Simulation summary

At the DFT-HSE06 level, tetragonal cadmium tin lead antimonide Cd2SnPbSb4 (I-4, #82) shows an E_mix (ref. CdSnSb2 and CdPbSb2, both I-42d) of 0.197 meV atom⁻¹.